Calculated properties

With r²SCAN, we obtain for a self-trapped electron in Hf3N4 (C2/m) (remark: no self-trapped carrier was found) an energy gain upon self-trapping of 0.00 eV.
Calculations on a self-trapped hole in Al4BaS7 (Pmn21, no. 31) with r²SCAN yield an energy gain upon self-trapping of 0.49 eV, a trap level above the valence band edge of 1.19 eV, a strain energy of the distorted lattice of 0.70 eV and a hopping barrier of 0.21 eV.
Calculations on a self-trapped electron in Ag2MgGeS4 (I-4) with r²SCAN (remark: no self-trapped carrier was found) yield an energy gain upon self-trapping of 0.00 eV.
With r²SCAN, we obtain for a self-trapped hole in scheelite-type HfGeO4 an energy gain upon self-trapping of 0.50 eV, a trap level above the valence band edge of 1.56 eV, a strain energy of the distorted lattice of 1.06 eV and a hopping barrier of 0.09 eV.